Calculated properties

We ran r2SCAN on a Ga atom (neighbours O at 1.82, 1.83, 1.85 and 1.88 Å; nearest metal Zn at 2.76 Å; 3.68 Å from the defect) at interstitial H (charge +1; as a hydroxyl; nearest metals Ga at 2.4 Å, Ga at 2.4 Å, Zn at 2.4 Å, Ga at 2.8 Å and Zn at 3.1 Å) in amorphous In-Ga-Zn oxide (In:Ga:Zn = 1:4:1) (remark: such values missed their lab check; a learned potential made the glass) and found that its C_Q (e²qQ/h) of ⁷¹Ga is 13.4 MHz and its quadrupolar asymmetry parameter η_Q is 0.81.

When a Ga atom (bonded to 4 O; 2.81 Å from the defect) at an O vacancy (charge +2; the missing O was bonded to 2 Ga and 1 Zn; nearest metals Zn at 2.4 Å, Ga at 2.5 Å, Ga at 2.8 Å, Ga at 2.9 Å and Zn at 3.3 Å) in amorphous gallium zinc oxide with an atomic Ga:Zn ratio of 2:1 is calculated with HSE06 on r2SCAN geometries (remark: such values missed their lab check; a learned potential made the glass), the C_Q (e²qQ/h) of ⁷¹Ga is 18.5 MHz.

When a Ga atom (bonded to 4 O and 1 H; to 4 O without the defect; 1.63 Å from the defect) at an O vacancy holding one H (charge -1; as H on metal; the missing O was bonded to 3 Ga; nearest metals Ga at 1.6 Å, Ga at 1.8 Å, Ga at 2.5 Å, Ga at 3.4 Å and Ga at 3.6 Å) in amorphous indium gallium oxide with an atomic In:Ga ratio of 1:5 is calculated with LAK on r2SCAN geometries (remark: such values missed their lab check; a learned potential made the glass; metals trap two of the electrons, and in HSE06 such forms are almost never as stable as charge +1), the C_Q (e²qQ/h) of ⁷¹Ga is 12.2 MHz.

When a Ga atom (bonded to 4 O; 3.73 Å from the defect) at interstitial H (charge -1; as a hydroxyl; nearest metals Zn at 2.5 Å, Ga at 2.5 Å, Ga at 2.5 Å, Ga at 2.6 Å and Ga at 2.8 Å) in amorphous gallium zinc oxide with an atomic Ga:Zn ratio of 5:1 is calculated with HSE06 on r2SCAN geometries (remark: such values missed their lab check; a learned potential made the glass; metals trap two of the electrons; includes a lasting rearrangement of the glass), the C_Q (e²qQ/h) of ⁷¹Ga is -21.7 MHz.

We ran HSE06 on r2SCAN geometries on a Ga atom (neighbours O at 1.81, 1.82 and 1.93 Å; H at 1.65 Å; nearest metal Zn at 3.00 Å; 1.65 Å from the defect) at an O vacancy holding two H (charge +2; as one H on metal and a hydroxyl; the missing O was bonded to 1 Ga and 2 Zn; nearest metals Ga at 1.7 Å, Zn at 2.1 Å, Zn at 2.1 Å, Zn at 2.9 Å and Zn at 3.8 Å) in amorphous Ga-Zn oxide (Ga:Zn = 1:1) (remark: such values missed their lab check; a learned potential made the glass) and found that its C_Q (e²qQ/h) of ⁷¹Ga is 15.2 MHz and its quadrupolar asymmetry parameter η_Q is 0.75.

When a Ga atom (bonded to 4 O; to 5 O without the defect; 3.28 Å from the defect) at an O vacancy holding two H (charge +2; as one H on metal and a hydroxyl; the missing O was bonded to 3 Ga; nearest metals Ga at 1.8 Å, Ga at 1.8 Å, Ga at 2.3 Å, Ga at 2.9 Å and Ga at 3.3 Å) in non-crystalline Ga2O3 is calculated with LAK on r2SCAN geometries (remark: such values missed their lab check; a learned potential made the glass), the C_Q (e²qQ/h) of ⁷¹Ga is -21.3 MHz.

We ran r2SCAN on a Ga atom (bonded to 4 O; 3.86 Å from the defect) at interstitial H (charge +1; as a hydroxyl; nearest metals Zn at 2.3 Å, Ga at 2.6 Å, In at 2.6 Å, In at 2.7 Å and Ga at 2.9 Å) in amorphous In-Ga-Zn oxide (In:Ga:Zn = 2:3:1) (remark: such values missed their lab check; a learned potential made the glass) and found that its C_Q (e²qQ/h) of ⁷¹Ga is 10.0 MHz and its quadrupolar asymmetry parameter η_Q is 0.51.